Q: What does Stillinger-Weber (force field) give for trigonal ordered ZnS0.5Se0.5 (P3m1) ((0001) biaxial strain, ε = +1%)?
A: The cell volume per atom is 21.7 Å³ per atom.

Task: estimate the LDA result for tetragonal IrAgCuAl9 (P4mm).
Answer: cell volume per atom 14.7 Å³ per atom

Q: What does RPBE give for trigonal CdBeSSe (P3m1)?
A: The cell volume per atom is 22.2 Å³ per atom.

Q: What does PBE give for ZrSn3S8 (R-3m) (-0.8% uniaxial strain along [0001])?
A: The cell volume per atom is 24.4 Å³ per atom.